Compound, Symmetry, System, Functional, Remark, Surface energy [J/m2]
WMoSe2S2(10-12) slab, "P-6m2, hexagonal", -, r2SCAN+rVV10, may be polar, 1.3
Zr3TiN4(31-1) slab, "C2/m, monoclinic", -, r2SCAN, -, 1.5
Cs4MgBi2, R-3m, (10-11) surface, r2SCAN, -, 0.1
thionyl difluoride (SOF2), "Pca2_1, orthorhombic", (210)-oriented surface, r2SCAN+rVV10, -, 0.1
SnSb2(100) slab, "P4/mmm, tetragonal", -, r2SCAN+rVV10, -, 0.5
X2 phase yttrium oxyorthosilicate(31-2) slab, -, -, r2SCAN, -, 1.3
YAlO(101) slab, "P4/nmm, tetragonal", -, r2SCAN, -, 0.7
lutetium scandium oxide (LuScO3), "R-3, rhombohedral", (11-20)-oriented surface, r2SCAN, -, 1.5
Tl2LuSc5Te10(10-2) slab, "Pm, monoclinic", -, r2SCAN, -, 0.3
trimagnesium dibismuthide (Mg3Bi2), "Ia-3, cubic", (111)-oriented surface, r2SCAN, -, 0.4
TlBa6Ag3Te14, P63/mcm, (10-12) surface, r2SCAN+rVV10, -, 0.5
Ag3CuSi2Te6(010) slab, "P-1, triclinic", -, r2SCAN+rVV10, -, 0.3
TiNb6Al(02-21) slab, "R-3m, rhombohedral", -, PBEsol, -, 2.4
Zr9S2(010) slab, "P2_1/c, monoclinic", -, PBEsol, -, 1.7
ruthenium ditelluride (RuTe2), "Pa-3, cubic", (100)-oriented surface, r2SCAN, -, 0.9
Mg2PtHg(110) slab, "Fm-3m, cubic", -, r2SCAN, -, 0.8
CeCdN2(01-12) slab, "P3m1, trigonal", -, r2SCAN, -, 1.0
beta-divanadium nitride(10-11) slab, "P-31m, trigonal", -, r2SCAN, -, 3.0
NbWTc2(100) slab, "Fm-3m, cubic", -, r2SCAN, -, 3.1
Cu37Ga9Si6(10-11) slab, "R3m, rhombohedral", -, r2SCAN, -, 1.4
Ga3SiAs3(3-1-24) slab, "R3, rhombohedral", -, r2SCAN, -, 0.8
Lu3BiMo2O12(42-1) slab, "C2, monoclinic", -, r2SCAN+U, -, 0.8
(BF3)(SOF2)(CF4)2(112) slab, "P1, triclinic", -, r2SCAN+D4, -, 0.1
Tl2MgNiAl10F36(010) slab, "P-1, triclinic", -, r2SCAN, -, 0.7
Cs2Te2S(111) slab, "Pnma, orthorhombic", -, r2SCAN+rVV10, -, 0.3
Sn4GeSe5, Pnma, (210) surface, r2SCAN+rVV10, -, 0.4
Ni2SbAs(11-22) slab, "P-6m2, hexagonal", spin-restricted, r2SCAN+rVV10, -, 1.0
AlTi3Si3O12N(02-21) slab, "R3, rhombohedral", -, r2SCAN, may be polar, 1.4
SrIr2Sb2, P4/nmm, (201) surface, r2SCAN, -, 0.8
Sr3LaO4(100) slab, "I4/mmm, tetragonal", -, r2SCAN, -, 0.5
lanthanum cobaltate (LaCoO3), "R-3c, rhombohedral", "(10-14)-oriented surface, spin-restricted", r2SCAN, -, 1.5
K3As4OBr2Cl4F7(111) slab, "P1, triclinic", -, r2SCAN, may be polar, 0.2